Calculated properties

Task: estimate the vdW-DF-cx result for a (100) film of HfZrTa2Si2 (about 8 Å thick, with Mo for the outermost Ta) (remark: doubtful).
Answer: work function 3.85 eV

Q: What does TM give for TiPt2Cu [P4/mmm]?
A: The density of states within about 0.2 eV of the Fermi level is 0.376 states/eV per atom and the mean Fermi velocity is 5.118 10⁵ m/s.